O vacancy with 2 added H atoms near the monoclinic HfO2(001)/amorphous SiO2 interface, 1.5 Å from interface 1 in m-HfO2 by HISS (remark: one site in one model; shallow levels aren't counted; the passivant doesn't stay bonded at the defect; includes a wider rearrangement of the stack; its depth differs with its charge) => thermodynamically stable charge state at EF = E_VBM of monoclinic HfO2 4 e, q_stable (EF at CBM of m-HfO2) -2 e